Simulation summary

r2SCAN+U run on Ni7Ga2O10 (P21/m), (10-2) surface finished: γ_surf = 1.74 J/m2
r2SCAN meta-GGA run on (11-20) Ba3Rh2O9 surface (No. 167) finished: γ_surf = 0.65 J/m2
r2SCAN meta-GGA run on (411) La4PdGa12 surface (No. 229) finished: γ_surf = 0.99 J/m2
r2SCAN meta-GGA run on (111) SnGe3 surface (No. 115) finished: γ_surf = 0.93 J/m2
r2SCAN meta-GGA run on (401) monoclinic dysprosium sesquioxide surface (No. 12) finished: γ_surf = 1.10 J/m2
r2SCAN meta-GGA run on Tm3Bi13O24 (R3), (01-12) surface finished: γ_surf = 0.56 J/m2
r2SCAN meta-GGA run on (10-11) BeMoN2 surface (No. 186) (remark: may be polar) finished: γ_surf = 2.64 J/m2
r2SCAN meta-GGA run on (104) WSi surface (No. 123) finished: γ_surf = 2.72 J/m2